When SrIn₂S₄ in I422 is calculated with rev-vdW-DF2, the calculated smallest direct gap is 2.118 eV.
We ran GW (G0W0@HSE06) on TlInCd₂F₄Cl₂ in I4mm (pressurized to 1 GPa) and found that its calculated smallest direct gap is 4.851 eV.